DFT results

Q: What does r²SCAN give for a Zn atom (bonded to 4 O; 3.52 Å from the defect) at interstitial H (charge +1; as a hydroxyl; nearest metals In at 2.6 Å, Ga at 2.6 Å, In at 3.0 Å, Ga at 3.0 Å and Zn at 3.5 Å) in underdense amorphous InGaZnO$_{4}$ of density 5.53 g/cm³ (remark: not checked against measurements; a learned potential made the glass; includes a lasting rearrangement of the glass; without the cell's charged background, about 0.2 eV higher per unit of positive charge; with the core hole its sign may differ)?
A: The initial-state Zn 1s binding-energy shift (relative to its element's mean in the defect-free film) is 0.19 eV and the initial-state Zn 1s binding-energy shift (relative to the same atom without the defect) is 0.40 eV.